Calculated properties

Al-Fe-Co compound AlFe$_2$Co$_3$ [No. 164] by DFT-PBE (remark: doubtful: it includes the strain energy of another functional's geometry) => mixing energy relative to FeCo and AlCo in the Pm-3m structure -8.810 meV/atom